Simulation summary

formula  symmetry  system  method  remark  result
binding of C2O4²⁻ to [Ru(C2O4)(H2O)4] in water to give [Ru(C2O4)2(H2O)2]²⁻ and 2 H2O  -  ligand, in any protonation state: oxalate  r²SCAN-D4/SMD//B3LYP-D4 with no outer waters  the same calculation in ωB97M-V/SMD missed its lab check; the method's mean absolute error on like measurements is 10.1 log units  log10 of the complex formation constant at 25 °C 13.2
bare GaAs(110) slab  -  etch step (*As)2(*AsBr)GaBr → the surface without it + GaBr(g) (GaBr leaving; once the site has reacted with 1 Br2), 1.35 nm² surface cell  HSE06-D3(BJ)//r²SCAN+rVV10  not checked against measurements; a spin crossing wasn't calculated; a structure isn't fully relaxed; it's only for a move to another site; its electronic state is in doubt; the saddle may be that of another motion  activation energy Ea 2.67 eV; Ea,rev (from adsorbed products) 1.01 eV
aqueous OH⁻ etching of the Si–Si bond in Si(NH2)3-SiH3, a cluster model of Si-rich nitride  -  3 added explicit waters, c(etchant) = 1 mol/L, along the associative path  PBE0-D3(BJ)/SMD//B3LYP-D4  this method missed its lab check  maximum Gibbs energy rise from the reactants or any minimum to a later transition state at 25 °C 61.8 kJ/mol; log10 of the reaction rate per bond in 1/s from the Eyring equation at 25 °C with 1 M etchant 2.0
ordered Mg0.5Zn0.5O  Pmc2_1  point defect Cr_Zn, ordered alloy, at the chemical-potential limit that minimizes the defect formation energy, μ_Cr = -1.46 eV and μ_Zn = 0 eV referenced to the elements  r²SCAN with HSE06 band edges  the host itself is unstable; the chemical potentials are unsure; the defect may not keep this charge in a larger cell; not checked against measurements  formation energy E_f of the defect with charge -1 for a Fermi level at the top of the valence band 7.08 eV
free-standing (110)-cut membrane of rutile-structured TiO2 (P42/mnm) comprising 6 cationic layers  -  2×1 lateral cell (38 Å²), no adsorbates, 1 substitutional La at Ti sites and 1 H_i, dopants in the film centre  r²SCAN+rVV10  not checked against measurements  mean effective co-ordination number of lanthanum 5.4; average bond length d_avg at the La site 2.312 angstrom; average Bader charge on the lanthanum atoms 2.13 e; nearest La–H separation 2.91 angstrom; average change in the vectors between bonded atoms far from any dopant 0.05 angstrom
ZrSi2(021) slab with one As atom substituted at the Zr site 4.6 Å below its Si-terminated surface  -  lattice parameters c < a < b  rev-vdW-DF2  this method missed its lab check on pure metals; metastable, as a structure with a displaced host atom lies lower  substitutional incorporation energy (As source: gaseous AsH3 minus 3/2 H2, Zr sink: crystalline Zr) 3.39 eV
(V_S + 2F) defect near the interface of amorphous HfO2 with a MoS2 monolayer  -  located in the single layer of MoS2, 1.5 Å off interface #1  HISS  one site in one model; a nearby site is lower; a lower state of another sort isn't counted; a broken-symmetry spin state; not checked against measurements  binding energy against dissociation into 2 free F atoms (positive = bound), with charge -1 conserved 8.17 eV
baddeleyite-type HfO2  -  point defect W_i, total magnetic moment 1 μB for q = +3 and 0 μB for q = +2  HISS  such barriers missed their lab check, and real ones can be far lower  classical barrier for electron capture at charge state +3 (configuration-coordinate diagram) 1.08 eV; Marcus activation energy for electron capture by the defect in charge state +3 0.90 eV
thermally activated ALD of PtSi using Pt(CH2CHCH2)2/SiH2Cl2 cycles on PtSi(011) terminated by silicon (cell edges b < a < c)  -  doses: 10 Pa for 2 s then 100 Pa for 10 s, with 5 s purges  a mean-field microkinetic model on optB88-vdW//rev-vdW-DF2 (worse than guessing on published processes)  this model missed its lab check; growth from the precursor alone may be false; the model has no sink for the precursor's carbon, so any that stays limits growth; saturation is unsure, as dense layers rebuild the surface; no growth of PtSi, with solid C favoured; that may be false, as this functional puts deposition too far uphill  net Pt loading per cycle at T = 300 °C 0.011 atoms/nm²; net Si loading per cycle at T = 300 °C 0.00 atoms/nm²; net Pt loading per cycle at T = 400 °C 0.059 atoms/nm²; net Si loading per cycle at T = 400 °C 0.018 atoms/nm²
protolytic elimination of HCl from Ru(OH)Cl(CO)3 + H2O to form Ru(OH)2(CO)3 in the gas phase  -  -  collision-limit rate theory on ωB97M-V//ωB97X-D3(BJ)  this method missed its lab check on rates; no saddle was found, and the real rate may be far lower  upper-bound log₁₀[k∞(100 °C)/(cm³ molec⁻¹ s⁻¹)] -22.2; upper-bound log₁₀[k∞(200 °C)/(cm³ molec⁻¹ s⁻¹)] -19.4; upper-bound log₁₀[k∞(300 °C)/(cm³ molec⁻¹ s⁻¹)] -17.6; upper-bound log₁₀[k∞(400 °C)/(cm³ molec⁻¹ s⁻¹)] -16.3
vacancy-compensated N-doped ZrO2 (monoclinic, P21/c) with 3.12% N on anion sites and 1.56% vacancies on O sites  -  Zr32O61N2 cell, energetically most favorable orientation of this phase when held to the polar phase's (001) plane at +2% equibiaxial strain  r²SCAN+rVV10  -  σ∥ (mean in-plane stress, tensile positive) -0.1 GPa
ordered Mg0.75Cd0.25Te  P-43m  point defect Pb_Cd, ordered phase of the alloy  HSE06 hybrid DFT  spin-orbit coupling matters here, and is left out; the host's gap may be too narrow  (+1/0) CTL above the VBM 0.78 eV; (+1/0) CTL below the CBM 1.98 eV
Cu  Fm-3m  Mn–Mn solute pair (both atoms on Cu lattice sites), 108-site cell, d = 3.55 Å (sites 3.57 Å apart), 4 host neighbours in common, FM-aligned moments  r2SCAN meta-GGA  -  local magnetic moment on Mn 3.92 μB
gaseous Co(OC6H5)Cp  -  -  PW6B95-D3(BJ)//ωB97X-D3(BJ)  a ground state's spin is unsure  energy of the S = 1/2 state relative to the S = 3/2 state 24.9 kJ/mol
amorphous CaMgSi2O6  -  reaction Si-O + HF → Si-F + H-O of one molecule with one Si-O bond, at one 1.67 Å bond picked as typical, with the attacked Si bonded to 4 O, and the leaving O to 2 Si and 1 Ca at angles of 88° and 111° to the bond  r²SCAN on r²SCAN+rVV10 geometries  not checked against measurements; a learned potential made the glass; other bonds change too; the search is unsure in glasses with a metal  pre-reaction complex (PRC) formation energy from the free gas molecule and the empty glass host -0.62 eV
gas-phase silylation Rh(hfac)(CO)2 + SiH2Cl2 → Rh(SiHCl2)(CO)2 + Hhfac  -  Hhfac: hexafluoroacetylacetone (enol), hfac: hexafluoroacetylacetonate  r²SCAN-D4//ωB97X-D3(BJ)  not checked against measurements  TS enthalpy at 298 K relative to separated reactants (singlet pathway, step 1 of 2) 38.2 kJ/mol
the aqueous oxidation of the Ge-Ge bond of GeH(GeH3)(SiH3)-GeH3 (a cluster model of SiGe) by peracetic acid  -  3 further explicit waters, etchant at 1 mol/L, one-step oxidation  LC-ωPBE-D3(BJ)/SMD//B3LYP-D4  this method missed its lab check; B3LYP-D4 and ωB97M-V disagree, so the saddle may be misplaced; ωB97M-V's barriers for Ge and SiGe are far above those from measured etch rates  log10 of the reaction rate per bond in 1/s from the Eyring equation at 25 °C with 1 M etchant -18.1
α-quartz SiO2  -  Li_i–B_Si center, charge -1, spin 1/2, about C1 symmetry, nucleus: Si with 4 O at 1.66 to 1.75 Å and 1 Li at 2.60 Å, with the most spin  DD-PBE0 on HSE06 geometries  this charge is never the stable one; the isotropic part lacks core polarization  Fermi-contact hyperfine coupling a for silicon-29 -748 MHz; anisotropic part b of the silicon-29 hyperfine interaction (where A∥ = a + 2b) -36.5 MHz
clean (100) surface of MgO  -  C atom (bonded to 3 H and C; one of 4 alike) of intact adsorbed SiH2(NEt2)2, adsorbed at an areal density of 0.57/nm²  r²SCAN on r²SCAN+rVV10 geometries  -  ground-state q_Bader(C) 0.00 e; final-state partial charge on C from Bader analysis, including the charge of the core hole -1.10 e; gain in QTAIM electron population of the adsorbate due to the core hole (exaggerates the charge transfer) 0.10; peak-to-peak variation of the initial-state carbon 1s shift among like atoms 0.07 eV
amorphous oxide with a metal composition of In:Ga:Zn = 1:1:2  -  In atom (with a share of the trapped electrons; neighbours O at 2.12, 2.18 and 2.50 Å; nearest metal Zn at 2.68 Å; 3.03 Å from the defect) at an O vacancy holding one H (charge -1; as H on metal; the missing O was bonded to 2 In and 2 Zn; nearest metals Zn at 1.9 Å, In at 2.1 Å, Zn at 2.7 Å, In at 3.0 Å and Ga at 3.2 Å)  r2SCAN meta-GGA  a learned potential made the glass; metals trap two of the electrons, and in HSE06 such forms are almost never as stable as charge +1  change in s-orbital occupation in the atomic sphere relative to the same atom in the defect-free structure 0.32
cuprite (Cu2O)  -  point defect N_O, total magnetic moment 1 μB for q = 0 and 0 μB for q = -1  HSE06 hybrid DFT  such barriers missed their lab check, and real ones can be far lower  activation barrier for capture of a hole at charge -1, Marcus model 1.05 eV
clean (10-10) surface of AlN  -  surface Al atom (bonded to 3 N, and to N of the adsorbate; level with the adsorbate-free surface's top heavy atom; one of 2 alike) beside the adsorbed product of the step N2H4 → NHNH2* + H* (N2H4 dissociates at a bond to H), adsorbed at an areal density of 1.08/nm²  HSE06 ΔSCF on r²SCAN+rVV10 geometries  its lab check passed, but had no case like this; its calibration, in a metal, may not carry over; the product may have lower forms  BE(Al 2p3/2) relative to E_vac of the surface prior to adsorption (single-line experimental calibration) 77.72 eV
c-BN  -  Si_B–Mg_B center, charge state 0  r2SCAN meta-GGA  such values missed their lab check  N 1s initial-state CLS (binding-energy scale, perfect-crystal reference) of one atom at a distance of 1.1 Å from the defect centre -1.06 eV; N 1s core-electron binding energy shift ΔCEBE referenced to defect-free bulk (initial-state model, mean of 2 atoms at a distance of 2.1 Å from the defect centre) 0.42 eV; N 1s core-electron binding energy shift ΔCEBE referenced to defect-free bulk (initial-state model, mean of 2 atoms at a distance of 2.2 Å from the defect centre) -1.58 eV; N 1s initial-state CLS (binding-energy scale, perfect-crystal reference) of one atom at a distance of 2.9 Å from the defect centre 0.34 eV; N 1s initial-state CLS (binding-energy scale, perfect-crystal reference) of one atom at a distance of 3.0 Å from the defect centre -1.80 eV
α-Al2O3  -  Si_Al–Ca_Al center, charge +1, spin 1/2, about C1 symmetry, nucleus: Si with 6 O at 1.80 to 1.84 Å, part of the defect, 5.28 Å from the atom with the most spin  PBEsol on HSE06 geometries  the isotropic part lacks core polarization  Fermi-contact hyperfine coupling a for silicon-29 0.69 MHz; anisotropic part b of the silicon-29 hyperfine interaction (where A∥ = a + 2b) -0.12 MHz